DFT results

LAK on r2SCAN geometries gives an O atom (bonded to 1 In and 2 Ga at 1.83 to 2.20 Å) in amorphous InGaO_x (In/Ga = 1/2) (quenched, defect-free, sample ID 4) (remark: such values missed their lab check; a learned potential made the glass) a nuclear quadrupole coupling constant C_Q of ¹⁷O of 4.08 MHz.
PBEsol on r2SCAN geometries predicts that vanadium incorporated on the Ti sublattice in titanium disilicide (Cmcm) (chemical-potential range limited by precipitation of the pure elements or by vacancies forming spontaneously, without other compounds as competing phases) (remark: not checked against measurements) has a V impurity formation energy in the Ti-rich limit, referenced to bulk V of 0.90 eV and a V impurity formation energy in the Si-rich limit, referenced to bulk V of -1.11 eV.
r2SCAN molecular dynamics predicts that the recoil ejection of H2O from the surface of amorphous HfO2 with 6.7 OH per nm², then modified (added HCl: 0.8 per nm²) (single trajectory, recoil energy 1.911 eV, whole H2O group kicked along the outward surface normal, 1 O–Hf bond to the surface, group's O atom 0.73 Å below the topmost atom, 1.19 nm² cell, 0 K) (remark: may be off, as the trajectory didn't conserve energy well; a learned potential made the glass) has a magnetization integrated over the atomic spheres of the H2O at 11.8 fs of 0.00 Bohr magnetons, a magnetization integrated over the atomic spheres of the H2O at 26.8 fs of 0.00 Bohr magnetons, a magnetization integrated over the atomic spheres of the H2O at 46.3 fs of 0.00 Bohr magnetons, a magnetization integrated over the atomic spheres of the H2O at 68.8 fs of 0.00 Bohr magnetons, a magnetization integrated over the atomic spheres of the H2O at 95.8 fs of 0.00 Bohr magnetons and a magnetization integrated over the atomic spheres of the H2O at 127.3 fs of 0.00 Bohr magnetons.
r2SCAN+rVV10//rev-vdW-DF2 predicts that SiH3CH3 at the Si-terminated (111) surface of CoSi2 precovered by 0.7 iPr-dad per nm² (1.49 nm² cell, iPr-dad: 1,4-diisopropyl-1,4-diazabutadiene) (remark: the same calculation in rev-vdW-DF2 missed its lab check on clean surfaces) has an energy of adsorption (negative = exothermic) of -0.37 eV.
r2SCAN ΔSCF predicts that the Sc–Ca complex (Sc_Al–Ca_Al) in wurtzite aluminium nitride (P63mc) (charge -1, atom: N with 2 Al at 1.82 Å, 1 Sc at 2.00 Å and 1 Ca at 2.20 Å, 2.0 Å from the defect) (remark: such values missed their lab check) has a N 1s core-level shift (CLS) referenced to the ideal bulk crystal of -1.63 eV, a N 1s BE shift due to initial-state effects, relative to the perfect lattice of -1.38 eV and a final-state contribution to the N 1s core-level shift relative to the perfect crystal of -0.25 eV.
r2SCAN+rVV10 predicts that a gain peak (mostly the umbrella of CH3 bonded to Si) in the infrared difference spectrum (after less before, reacting groups only, field normal to the surface, 20 cm-1 line width) of the step Ga(CH3)3(g) → Ga(CH3)2* + CH3* (at two bonded surface atoms (bare Si and bare Si)) on otherwise hydrogen-terminated Si(110) surface (A_cell = 1.3 nm²) (remark: not checked against measurements; the product may have lower forms) has an IR intensity gain per cell, expressed as a single line of equal peak height of 4.9 km/mol.
RPBE//r2SCAN+rVV10 predicts that the removal of one surface atom as NH3(g) on GaN(10-10) + 12.2 H/nm² (adsorbed on the bare surface) (A = 0.99 nm² per surface cell) (remark: not checked against measurements; an upper bound) has an E_removal (easiest site found, any ligands from the surface) of 2.47 eV.
DFT (r2SCAN) gives a Zn atom (bonded to 3 O; to 4 O without the defect; 3.25 Å from the defect) at interstitial H (charge -1; as a hydroxyl; nearest metals In at 2.2 Å, In at 2.5 Å, Zn at 2.5 Å, In at 2.9 Å and Zn at 3.2 Å) in amorphous InZnO_x (In/Zn = 2/1) (remark: not checked against measurements; a learned potential made the glass; it may ionize in a larger cell; metals trap two of the electrons, and in HSE06 such forms are almost never as stable as charge +1; without the cell's charged background, about 0.2 eV higher per unit of positive charge; with the core hole its sign may differ) an initial-state Zn 1s core-level binding energy shift relative to the Zn average in the defect-free film of 0.91 eV and an initial-state Zn 1s core-level binding energy shift relative to the same atom in the defect-free structure of 0.80 eV.
DD-r2SCAN predicts that the Nb–Ca complex (Nb_Zr–Ca_Zr) in monoclinic zirconium(IV) oxide (most stable configuration of each charge state) (remark: not checked against measurements) has a relaxation volume for q = -2, EF at the VBM of 6.8 Å³ and a ΔV_rel (q = -2, EF = EC) of 6.2 Å³.
rev-vdW-DF2 with HSE06 band edges gives Cd incorporated on the Zn sublattice in ordered Mg0.125Zn0.875Se (F-43m) (ordered alloy, Wyckoff 4b, NN: 4 Se, d_avg = 2.47 Å, Δμi = 0 vs. pure elements) (remark: not checked against measurements) a defect formation enthalpy with the Fermi energy at midgap of 0.37 eV and a lowest-formation-energy charge state at midgap of 0.00 e.
PBEsol on r2SCAN geometries gives B substituting for Ru in amorphous Ru50Ti50 (average over sites) (remark: the same calculation in r2SCAN missed its lab check; a learned potential made the glass; only 1 site gave a value; sites were chosen for an easy hop of the host's atom) an activation energy of the vacancy hop relative to that of Ru itself (difference in barriers minus vacancy binding) of 0.22 eV.
PBEsol on r2SCAN+rVV10 geometries predicts that (0001)-oriented wurtzite Al0.86Sc0.14N between shorted (111)-oriented rhodium electrodes (thickness 8 cation planes, cation-ordered alloy (zigzag chains of the less abundant cation), fcc-Rh strained in plane to the ferroelectric, atomically sharp interfaces, monodomain) (remark: the same calculation in r2SCAN+rVV10 missed its lab check; includes any change in the interface's bonding) has an electron barrier with polarization pointing away from the electrode minus that with it pointing toward the electrode of -0.10 eV.